## gaseous Bi(OMe)3⁺, doublet, cation of: trimethoxobismuth
ωB97X-D3(BJ) results
ZPE correction: 3.329 eV

## BuNH2 adsorbed on dried amorphous SiO2, with strained, exposed Si and 1.4 free OH per nm², coverage 0.69 per nm², intact
r2SCAN+rVV10 results
remark: one small patch, and a learned potential made the glass; the surface is metastable, as it has a lower form
adsorbate net charge from Bader analysis: 0.08 e
vacuum energy level shift on adsorption: -1.01 eV

## OH-terminated amorphous Ta2O5 (4.7 OH nm⁻²), reaction [C2H3O2]* + MoCl5 → Cl* + [C2H3O2]MoCl4* at a full inhibitor layer of acetic acid (bound by AcOH + OH* → C2H3O2* + H2O; 3.9 per nm²), 1.27 nm² cell, gas at 10 Pa
transition-state theory on optB88-vdW//r2SCAN+rVV10 results
remark: not checked against measurements; from a constrained structure, not a true saddle; one patch of a glass that a learned potential made; the slab has a lower form; with estimated vibrations
Arrhenius activation energy of the reaction from the adsorbed state at 400 °C: 0.57 eV
log10 of the rate constant from the adsorbed state in s⁻¹ at 400 °C: 9.0
log10 of the site-normalized forward reaction rate in s⁻¹ at 400 °C, treating the reaction as irreversible: 4.1

## clean (110) surface of tungsten, tricarbonyl(1,3-cyclohexadiene)ruthenium adsorbed, 1.13 nm² cell
RPBE//r2SCAN+rVV10 results
remark: not checked against measurements
molecular ΔE_ads (negative for binding): -2.39 eV

## atomic O adsorbed on GaAs(100)-(2×2), ending in As-S pairs, coverage 0.78 per nm²
RPBE-D3//r2SCAN+rVV10 results
remark: not checked against measurements; a bond of the surface opens
adsorption energy, defined as E(adsorbate/surface) − E(surface) − E(free adsorbate): -4.72 eV
E(adsorbate/surface) − E(surface) − ½E(O2): -1.82 eV

## InGaZnO4 with an amorphous structure, In atom (bonded to 5 O at 2.08 to 2.21 Å), defect-free, quenched sample 7
HSE06 on r2SCAN geometries results
remark: such values missed their lab check, which had only other elements; a learned potential made the glass
quadrupole coupling constant C_Q of ¹¹⁵In: 304 MHz

## reactant complex of the gas-phase protolysis Pt(acac)2 + HCOOH → Pt(HCOO)(acac) + Hacac, singlet; Hacac: acetylacetone (enol), acac: acetylacetonate
PW6B95-D3(BJ)//ωB97X-D3(BJ) results
remark: not checked against measurements
H_rel (298 K, separated reactants as zero): -34.2 kJ mol⁻¹

## substitutional chlorine impurity (Cl_O) in amorphous In-Ga-Zn-O of composition In:Ga:Zn = 3:1:1, at an O site originally bonded to Zn at 1.96 Å, Zn at 2.06 Å, In at 2.08 Å, Zn at 2.14 Å
r²SCAN results
remark: a learned potential made the glass; not checked against measurements; one site in one model; the ion has left its site, so it's more like an interstitial near a neutral vacancy; in a larger cell the conduction band may take its electrons
transition level ε(+1/−1) measured down from the CBM: -1.04 eV

## gaseous AlMe(SH), name: methyl(sulfanyl)aluminium
binary-encounter-Bethe (BEB) theory on Hartree-Fock orbitals with an ωB97M-V threshold results
remark: not checked against measurements
electron-impact total ionization cross section (TICS) at 50 eV: 10.5 Å²
electron-impact total ionization cross section (TICS) at 70 eV: 10.5 Å²
electron-impact total ionization cross section (TICS) at 100 eV: 9.75 Å²
electron-impact total ionization cross section (TICS) at 200 eV: 7.22 Å²
electron-impact total ionization cross section (TICS) at 500 eV: 4.02 Å²
electron-impact total ionization cross section (TICS) at 1000 eV: 2.38 Å²

## amorphous phase of In-Ga-Zn-O with 2:1:1 cation stoichiometry, In atom (bonded to 5 O; to 6 O without the defect; 2.58 Å from the defect) at an O vacancy (charge 0; the missing O was bonded to 2 In and 1 Ga; nearest metals Ga at 1.6 Å, In at 1.9 Å, In at 2.6 Å, Zn at 2.7 Å and Zn at 2.9 Å)
LAK on r2SCAN geometries results
remark: such values missed their lab check, which had only other elements; a learned potential made the glass
quadrupole coupling constant C_Q of ¹¹⁵In: -229 MHz

## monoclinic zirconium oxide, O–O defect pair (O_i–O_i), charge +1, spin 1/2, about C1 symmetry, nucleus: O with 1 O at 1.45 Å and 3 Zr at 2.19 to 2.30 Å, part of the defect, 4.73 Å from the atom with the most spin
HSE06 results
¹⁷O HFC principal value Aii (lowest in magnitude): -0.06 MHz
intermediate-magnitude principal value of the ¹⁷O hyperfine tensor: 0.10 MHz
¹⁷O A-tensor eigenvalue of largest magnitude: 0.19 MHz
core-polarization contribution to the ¹⁷O isotropic hyperfine coupling constant: -0.03 MHz

## AlH3F adsorbed on Al-terminated Al3Ta(110)
rev-vdW-DF2 results
remark: some starts fell apart, so it may be short-lived
q_ads (Bader): -1.42 e
change in work function due to adsorption of one adsorbate per 1.4 nm²: 0.24 eV
highest harmonic vibrational frequency of the adsorbate: 1206 cm⁻¹